Compound & Case & Functional & Remark & Result \\
\hline
aqueous cleavage of the Si-Si bond of SiH-Si at a corner of a ten-atom cage cut from silicon and capped with H, as on a (111) face (a cluster model of silicon) by F⁻ & 3 added explicit waters, c(etchant) = 1 mol/L, along the associative path & ωB97M-V/C-PCM//B3LYP-D4 & this method missed its lab check; no saddle was found, so a constrained structure stands in for it & Gibbs energy of the second transition state relative to the separated reactants (Si-Si breaks, 25 °C) 98.7 kJ/mol; Gibbs energy of the third transition state relative to the separated reactants (Si-O forms, 25 °C) 99.4 kJ/mol \\
aqueous reaction Si(NH2)2NH(SiH2NH) (ring cluster model of silicon nitride) + HF2⁻ with Si–N cleavage at Si(NH2)2-NH & 3 added explicit waters, c(etchant) = 1 mol/L, along the associative path & LC-ωPBE-D3(BJ)/SMD//B3LYP-D4 & this method missed its lab check; in ωB97M-V/SMD it lies below a neighboring minimum, so is no barrier from that side & Gibbs energy of the second transition state relative to the separated reactants (Si-N breaks, 25 °C) -40.6 kJ/mol \\